Computed values

[HSE06 ΔSCF on r2SCAN+rVV10 geometries] hydroxylated (-111) surface of monoclinic HfO2 with 2.3 terminal and 2.3 bridging OH groups per nm², surface Hf atom (bonded to 6 O, and to Si of the adsorbate; 1.5 Å below the adsorbate-free surface's top heavy atom) beside intact adsorbed SiH2, coverage 0.76 per nm² (remark: its lab check passed, but had no case like this; its calibration, in a metal, may not carry over; less sure for a transition metal in a compound): binding energy Eb of the hafnium 4f7/2 level with respect to the vacuum level of the surface without adsorbates (calibrated to one measured line) = 20.90 eV